Computed values

SnCoRu2 (space group Fm-3m) / r2SCAN (remark: doubtful) / volume 14.8 Å³ per atom
ordered Sn0.25Ge0.75Se (space group Pm) / GLLB-SC / hole mass (harmonic mean over directions) 0.379 m_e
NbTiN2 (space group P2/m) / LDA / density of states within about 0.4 eV of the Fermi level 0.417 states/eV per atom
dimagnesium titanate (space group P-3m1), fixed Mg2SiO4 cell / PBEsol / calculated smallest direct gap 4.540 eV
Mo2WNbSe8 (space group P3m1), at a pressure of 6 GPa / PBEsol / density of states within about 0.4 eV of the Fermi level 0.216 states/eV per atom
CuNa3O3 (space group P42/mnm), under biaxial strain of -0.75% in the (110) plane / PBEsol (remark: doubtful) / mean electron mass 2.77 electron masses
W2GeSi3 (space group I41md), +2% uniaxial strain along [001] / r2SCAN / volume 14.0 Å³ per atom
ordered Mg0.25Zn0.75O (space group Pm), +1.5% [100]/[001] shear strain / rigid-ion Morse (force field) / energy relative to the unstrained cell 0.345 meV/atom / shear stress 0.631 GPa